compound	symmetry	case	theory	result
MnFePtNi	Pmmm	at 3 GPa	PBEsol	net moment 0.00 μB per atom
monoclinic AgCNS	C2/c	+1.5% uniaxial strain along [100]	r2SCAN	hole mass (harmonic mean over directions) 1.338 m_e; energy relative to the unstrained cell 0.046 meV/atom; uniaxial stress, positive in tension 0.107 GPa